Calculated properties

Q: What does LAK on r²SCAN geometries give for an O atom (bonded to 1 In and 2 Ga; to 2 In and 2 Ga without the defect; 3.16 Å from the defect) at an O vacancy with one H 2.3 Å away (charge -1; as H on metal; the missing O was bonded to 3 In and 1 Ga; the metals nearest to the vacant site are Ga at 1.8 Å, In at 2.1 Å, In at 2.3 Å, In at 2.7 Å and Zn at 3.0 Å) in amorphous mixed oxide of indium, gallium and zinc in the atomic proportions 3:1:2 (remark: such values missed their lab check; a learned potential made the glass; the structure isn't a minimum in HSE06; it may ionize in a larger cell; metals trap two of the electrons, and in HSE06 such forms are almost never as stable as charge +1)?
A: The ¹⁷O C_Q is 3.45 MHz.